Compound  Symmetry  System  Method  E_m(V_Cl) for 3D percolation (HSE06) [eV]
orthorhombic CsPbCl3  #62  ion: Cl, by: vacancy, directions: 3  a search for hops corrected in HSE06 (with a learned potential, which alone relaxed some or all structures)  0.27